RPBE//r2SCAN+rVV10 predicts that the removal of one surface atom as GeCl2(g) on Ge(100)-(2×1):H (one H on each dimer atom) with 4.7 H per nm² replaced by Cl (lateral cell area of 1.28 nm²) (remark: not checked against measurements; an upper bound) has a removal energy at the easiest site found, with any ligands taken from the surface of 1.93 eV.
RPBE//r2SCAN+rVV10 gives the removal of one surface atom as SiCl(g) on Si(111):OH (1 ML OH on the top Si atoms) after substitution of 0.9 OH nm⁻² by Cl (lateral cell area of 1.15 nm²) (remark: not checked against measurements; an upper bound) a removal energy at the easiest site found, with any ligands taken from the surface of 5.04 eV.
RPBE//r2SCAN+rVV10 gives the removal of one surface atom as H2O(g) on HBr-adsorbed a-Al<sub>2</sub>O<sub>3</sub> (2.7 HBr/nm², initially bare surface) (lateral cell area of 1.11 nm²) (remark: not checked against measurements; a rebuilt layer, which a real surface needn't reach; an upper bound; one patch of a glass that a learned potential made) a removal energy at the easiest site found, with any ligands taken from the surface of 1.32 eV.
r2SCAN+rVV10 gives the removal of one surface atom as TiF4(g) on bare TiO<sub>2</sub>-terminated tetragonal SrTiO<sub>3</sub>(001) after adsorption of 9.9 HF per nm² (lateral cell area of 1.21 nm²) (remark: not checked against measurements; a rebuilt layer, which a real surface needn't reach; an upper bound) a removal energy at the easiest site found, with any ligands taken from the surface of 4.48 eV.
rev-vdW-DF2//r2SCAN+rVV10 gives the removal of one surface atom as Co(g) on initially clean Co(0001) after adsorption of 19.0 H atoms per nm² (lateral cell area of 0.63 nm²) (remark: not checked against measurements; an upper bound; its electronic state is in doubt) a removal energy at the easiest site found, with any ligands taken from the surface of 6.61 eV.
r2SCAN+rVV10 predicts that the removal of one surface atom as SiS(g) on initially bare NiSi(010) surface (Pnma, shortest axis b) at an adsorbed S coverage of 14.2 nm⁻² (lateral cell area of 1.13 nm²) (remark: not checked against measurements; a rebuilt layer, which a real surface needn't reach; an upper bound; the starting surface has a lower form) has a removal energy at the easiest site found, with any ligands taken from the surface of 3.82 eV.
HSE06//r2SCAN+rVV10 predicts that the removal of one surface atom as ZnF2(g) on HF-adsorbed a-InGaZnO<sub>4</sub> (3.4 HF/nm², initially bare surface) (lateral cell area of 1.16 nm²) (remark: not checked against measurements; a rebuilt layer, which a real surface needn't reach; an upper bound; one patch of a glass that a learned potential made) has a removal energy at the easiest site found, with any ligands taken from the surface of 3.66 eV.
r2SCAN+rVV10 predicts that the removal of one surface atom as Ag(g) on initially bare Ag(111), after adsorbing 4.6 O per nm² (0.86 nm² cell) (remark: not checked against measurements; a rebuilt layer, which a real surface needn't reach; an upper bound) has a removal energy at the easiest site found, with any ligands taken from the surface of 3.39 eV.
r2SCAN+rVV10 predicts that the removal of one surface atom as ZrO(g) on ZrN(100) slab, initially bare, with O surface coverage of 1.2 atoms per square nanometre (lateral cell area of 0.84 nm²) (remark: not checked against measurements; a rebuilt layer, which a real surface needn't reach; an upper bound) has a removal energy at the easiest site found, with any ligands taken from the surface of 7.31 eV.
rev-vdW-DF2//r2SCAN+rVV10 predicts that the removal of one surface atom as TiBr4(g) on anatase-phase TiO<sub>2</sub>(001) slab, bare at the start, after O → 2 Br replacement at 5.5 O sites per nm² (lateral cell area of 1.28 nm²) (remark: not checked against measurements; a rebuilt layer, which a real surface needn't reach; an upper bound; the starting surface has a lower form) has a removal energy at the easiest site found, with any ligands taken from the surface of 0.39 eV.
r2SCAN+rVV10 predicts that the removal of one surface atom as SiCl(g) on 4H-SiC(0001), with one H on each top Si atom, after replacing 12.2 H per nm² by Cl (0.98 nm² cell) (remark: not checked against measurements; a rebuilt layer, which a real surface needn't reach; an upper bound; on the hexagonally stacked one of this polytype's two terraces) has a removal energy at the easiest site found, with any ligands taken from the surface of 8.36 eV.
r2SCAN+rVV10 gives the removal of one surface atom as Ru(g) on initially clean Ru(10-10) after adsorption of 13.1 H atoms per nm² (lateral cell area of 0.92 nm²) (remark: not checked against measurements; an upper bound; r2SCAN+rVV10's magnetism here may be an artefact) a removal energy at the easiest site found, with any ligands taken from the surface of 7.93 eV.
rev-vdW-DF2//r2SCAN+rVV10 predicts that the removal of one surface atom as WO2F2(g) on initially clean monoclinic WO<sub>3</sub>(001) with 2.8 × 10¹⁴ O atoms per cm² replaced, each by 2 F atoms (lateral cell area of 1.08 nm²) (remark: not checked against measurements; an upper bound) has a removal energy at the easiest site found, with any ligands taken from the surface of 3.22 eV.
RPBE//r2SCAN+rVV10 predicts that the removal of one surface atom as GaF3(g) on GaAs(110) slab, initially bare, with F surface coverage of 22.2 atoms per square nanometre (lateral cell area of 1.35 nm²) (remark: not checked against measurements; a rebuilt layer, which a real surface needn't reach; an upper bound) has a removal energy at the easiest site found, with any ligands taken from the surface of 1.53 eV.
rev-vdW-DF2//r2SCAN+rVV10 predicts that the removal of one surface atom as SiF4(g) on (0001) face of α-quartz (SiO<sub>2</sub>), originally adsorbate-free and capped by Si-O-Si bridges, with 3.5 × 10¹⁴ O atoms/cm² each replaced by 2 F (lateral cell area of 1.44 nm²) (remark: not checked against measurements; a rebuilt layer, which a real surface needn't reach; an upper bound) has a removal energy at the easiest site found, with any ligands taken from the surface of 3.93 eV.
HSE06//r2SCAN+rVV10 predicts that the removal of one surface atom as GeH2(g) on Si0.5Ge0.5(100)-(2×1), with one H on each dimer atom, after adsorbing 19.6 O per nm² (1.23 nm² cell) (remark: not checked against measurements; a rebuilt layer, which a real surface needn't reach; an upper bound; one random arrangement of the alloy) has a removal energy at the easiest site found, with any ligands taken from the surface of 2.75 eV.
rev-vdW-DF2//r2SCAN+rVV10 predicts that the removal of one surface atom as NH3(g) on AlN(0001) with 75% of the surface Al atoms terminated by OH and 25% by H<sub>2</sub>O, after adsorption of 2.0 HCl/nm² (lateral cell area of 1.00 nm²) (remark: not checked against measurements; a rebuilt layer, which a real surface needn't reach; an upper bound; the polar slab has an unscreened field; the starting surface has a lower form) has a removal energy at the easiest site found, with any ligands taken from the surface of 2.87 eV.
r2SCAN+rVV10 predicts that the removal of one surface atom as InBr3(g) on InP(110) slab, initially bare, with Br surface coverage of 12.2 atoms per square nanometre (lateral cell area of 1.47 nm²) (remark: not checked against measurements; a rebuilt layer, which a real surface needn't reach; an upper bound) has a removal energy at the easiest site found, with any ligands taken from the surface of 1.82 eV.
RPBE//r2SCAN+rVV10 gives the removal of one surface atom as AuCl3(g) on initially bare Au(111), after adsorbing 10.3 Cl per nm² (0.87 nm² cell) (remark: not checked against measurements; a rebuilt layer, which a real surface needn't reach; an upper bound) a removal energy at the easiest site found, with any ligands taken from the surface of 0.66 eV.
r2SCAN+rVV10 predicts that the removal of one surface atom as SiS(g) on rearranged bare-surface C54-TiSi<sub>2</sub>(001) with 0.6 S atoms per nm² adsorbed (lateral cell area of 1.57 nm²) (remark: not checked against measurements; a rebuilt layer, which a real surface needn't reach; an upper bound) has a removal energy at the easiest site found, with any ligands taken from the surface of 4.59 eV.
HSE06//r2SCAN+rVV10 predicts that the removal of one surface atom as LaF3(g) on rearranged form of fluorinated hexagonal La2O3(0001), with F, after replacing 5.0 O per nm² by 2 F each (1.20 nm² cell) (remark: not checked against measurements; an upper bound) has a removal energy at the easiest site found, with any ligands taken from the surface of 4.24 eV.
r2SCAN+rVV10 predicts that the removal of one surface atom as IrF4(g) on initially clean Ir(100) after adsorption of 27.2 F atoms per nm² (lateral cell area of 1.18 nm²) (remark: not checked against measurements; a rebuilt layer, which a real surface needn't reach; an upper bound) has a removal energy at the easiest site found, with any ligands taken from the surface of 1.72 eV.
RPBE//r2SCAN+rVV10 gives the removal of one surface atom as Rh(g) on initially clean Rh(100) after adsorption of 20.9 H atoms per nm² (lateral cell area of 1.15 nm²) (remark: not checked against measurements; an upper bound; r2SCAN+rVV10's magnetism here may be an artefact) a removal energy at the easiest site found, with any ligands taken from the surface of 6.40 eV.
rev-vdW-DF2//r2SCAN+rVV10 predicts that the removal of one surface atom as WO2Cl2(g) on W(110) precovered with 0.5 ML O in threefold hollow sites (2×1), with 3.5 Cl/nm² then adsorbed (lateral cell area of 1.13 nm²) (remark: not checked against measurements; an upper bound) has a removal energy at the easiest site found, with any ligands taken from the surface of 7.63 eV.
rev-vdW-DF2//r2SCAN+rVV10 gives the removal of one surface atom as H2O(g) on initially bare α-MoO3(010), after adsorbing 10.8 HF per nm² (1.29 nm² cell) (remark: not checked against measurements; a rebuilt layer, which a real surface needn't reach; an upper bound; the slab may be too thin) a removal energy at the easiest site found, with any ligands taken from the surface of 0.87 eV.
rev-vdW-DF2//r2SCAN+rVV10 predicts that the removal of one surface atom as Ta(g) on initially clean Ta(110) after adsorption of 3.3 Cl atoms per nm² (lateral cell area of 0.92 nm²) (remark: not checked against measurements; an upper bound) has a removal energy at the easiest site found, with any ligands taken from the surface of 9.83 eV.